Simulation summary

PBEsol on r2SCAN+rVV10 geometries predicts that a missing O atom at the (010) 180° domain wall of ferroelectric orthorhombic Hf0.5Zr0.5O2 (space group Pca2₁) (with the tetragonal pattern kept and the polar layers in register, cations ordered in planes that alternate along c, at +1% biaxial strain across the polar axis, charge +2, defect at (0.25, 0.75, 0.25) of the non-polar parent's cell, 3-fold O site, one defect per 53 Å² of wall) (remark: not checked against measurements; the periodic cell distorts the wall's potential step; the wall slides freely from some places; the wall is held partway through a step, so it depends on the defects' spacing; uncorrected for its images' field, which can attract the wall) has a binding energy to the wall (positive if they attract) of 0.485 eV.